PBEsol+DMFT gives Fe2NiGa (space group I4/mmm) a largest screened d-shell local moment in the paramagnetic phase of 1.742 μ_B and a maximum short-time (τ = 0) d-shell moment of 2.300 μ_B.
OFR2 predicts that a neutral vacant molybdenum site (Va_Mo) (site 1 of 2) in MoZrN2 (space group #148) (48-atom cell, from the pure elements) (remark: doubtful: it includes the strain energy of another functional's geometry) has a formation energy E_f of 1.68 eV.